At the r2SCAN level, La2BiSb2 (Immm) shows a ΔEf of -1.1 eV atom⁻¹.
At the LDA level, tetragonal K₂RbFrOBr₂ (I4mm, #107) (remark: doubtful) shows a relative permittivity εr (electronic contribution, averaged over directions) of 3.078 and a n∞ (orientational average) of 1.754.